crystal	symmetry	case	functional	remark	result
K2HgO2	I4/mmm	(101) slab, K-terminated, with O beneath, from the bulk band edges	HSE06	-	electron affinity 0.7 eV
Y5Rh4Ir	P4/mmm	(001) surface, ending in Y over Ir and, on the other side, ending in Rh over Y, Rh, Y, Rh, Y and Rh	r²SCAN	-	surface energy averaged over both terminations 1.88 J/m²; mean surface stress (fxx + fyy)/2 (tension positive) -0.7 N/m
Hf3ZrGa2	Fmm2	-	r²SCAN	-	formation energy from the elements -0.5 eV/atom
RbDyO2	R-3m	zirconium on the dysprosium site, in the growth limit that most favours this defect	r²SCAN with HSE06 band edges	further charges may be stable	ΔHf (EF = E_VBM + Eg/2) -0.79 eV
La2MgZn4Ga3	P-4m2	(100) slab, LaZn2Ga2-terminated, with LaMgZn2Ga beneath and, on the other side, LaMgZn2Ga-terminated, with LaZn2Ga2 beneath	r²SCAN	-	surface energy averaged over both terminations 1.25 J/m²; mean surface stress (fxx + fyy)/2 (tension positive) 1.2 N/m
kesterite Ag2ZnGeS4	I-4	germanium-on-zinc antisite	HSE06	further charges may be stable	(0/2+) defect level above the top of the valence band 1.12 eV; (0/2+) defect level below the bottom of the conduction band 1.04 eV
zincblende InSb	F-43m	tin on the indium site	r²SCAN+rVV10 with HSE06 band edges	further charges may be stable	(0/1+) defect level above the top of the valence band 0.36 eV; donor ionization energy (0/1+) 0.00 eV
Ga5P3Se3	Pmm2	magnesium on the gallium site, 2g (0, 0.34, 0.01), in the defect's most favourable growth limit	r²SCAN with HSE06 band edges	further charges may be stable	ΔHf (EF = E_VBM + Eg/2) 0.58 eV
CdZnS2	Pmc2_1	(100) slab, CdS-terminated, with ZnS beneath, from the bulk band edges	r²SCAN	-	VBM depth below vacuum 6.0 eV
Ba3TiS5	I4/mcm	interstitial Ti	HSE06	further charges may be stable	(2+/3+) defect level above the top of the valence band 0.81 eV; (2+/3+) defect level below the bottom of the conduction band 1.40 eV; (1+/2+) defect level above the top of the valence band 1.47 eV; (1+/2+) defect level below the bottom of the conduction band 0.74 eV
AgInTeSe	R3m	(11-20) surface, ending in AgInTeSe over AgInTeSe	r²SCAN+rVV10	-	γ_surf 0.2 J/m²
PtS	P4_2/m	(001) slab, terminated by a half-occupied layer of Pt, with 2 S beneath	r²SCAN	-	work function 5.8 eV
CsCdP3O9	Pnma	vacant cesium site	r²SCAN with HSE06 band edges	further charges may be stable	ZPL energy for electron capture by the 0 charge state 4.69 eV; lattice reorganization energy λ (e⁻ capture, initial q = 0) 1.53 eV; mean energy of the phonons coupled to electron capture by a center of charge 0 79 meV; classical barrier for nonradiative electron capture in the 0 charge state 1.64 eV; PL band maximum ħω_max for radiative capture of a CBM electron in charge state 0 3.16 eV; emission FWHM at 300 K for electron capture in charge state 0 0.86 eV
Sr3WO6	R-3	lanthanum on the strontium site	r²SCAN with HSE06 band edges	further charges may be stable	unpaired electron count at charge +1 0.00; unpaired electron count at charge 0 1
SiC	P3m1	interstitial carbon, in the growth limit that most favours this defect	r²SCAN with HSE06 band edges	-	defect formation energy ΔHD,q (q = +2, EF = EV) 3.98 eV; defect formation energy ΔHD,q (q = +1, EF = EV) 4.83 eV; defect formation energy ΔHD,q (q = 0, EF = EV) 6.41 eV; defect formation energy ΔHD,q (q = -1, EF = EV) 9.00 eV; defect formation energy ΔHD,q (q = -2, EF = EV) 12.14 eV
alpha-quartz SiO2	P3_221	complex of hafnium on the silicon site and nitrogen on the oxygen site	HSE06	Hf_Si–N_O(+3) may not be converged	(2+/3+) defect level above the top of the valence band 0.24 eV; (2+/3+) defect level below the bottom of the conduction band 7.54 eV
HgZnTe2	P-4m2	vacant mercury site, in the growth limit that most favours this defect	r²SCAN+rVV10 with HSE06 band edges	further charges may be stable	ΔHf (EF = E_VBM + Eg/2) 0.67 eV
Tl2HfSe3	P2_1/m	vacant hafnium site, in the growth limit that most favours this defect	r²SCAN+rVV10 with HSE06 band edges	further charges may be stable	ΔHf (EF = E_VBM + Eg/2) -0.47 eV
YAB (YAl3(BO3)4)	-	beryllium on the boron site, reduced coordinates (0.56, 0, 0.5), position 9e	r²SCAN with HSE06 band edges	further charges may be stable	emission FWHM at 300 K for electron capture in charge state 0 0.85 eV
Pb9O4Br10	P4/n	(001) slab, terminated by Br (out of 5 Br), with a half-occupied layer of Br, 4 Br (out of 5 Br) and 4 Pb beneath, from the bulk band edges	HSE06	-	VBM depth below vacuum 7.3 eV
Ba2HoInSe5	Cmc2_1	(010) slab, Se-terminated, with InSe beneath	r²SCAN+rVV10	-	outward shift δz of outer Se atoms with respect to mid-slab -0.03 angstrom
Nb2O5	P1	small electron polaron	r²SCAN	no self-trapped carrier was found	trapping energy 0.00 eV
BN	-	nitrogen-vacancy-assisted migration of nitrogen-site phosphorus, hexagonal, charge state +1	RPA+ on r²SCAN's orbitals	this method missed its lab check	migration energy within the (0 0 1) plane 5.24 eV
CmI3	R-3	-	r²SCAN+rVV10	-	energy above the convex hull 11 meV/atom; cohesion energy 3.65 eV/atom; mass density 5.94 g/cm³; total magnetic moment 0.00 μB per formula unit; ΔEf with SOC -1.491 eV/atom